First-principles data

1. Cd3ZnTe2Se2 (Cmm2): DFT-LDA lattice constant a 8.628 Å, lattice constant b 8.691 Å, lattice constant c 6.098 Å
2. ThAl4C4 (I4/m): r2SCAN meta-GGA lattice constant a 8.222 Å, lattice constant c 3.333 Å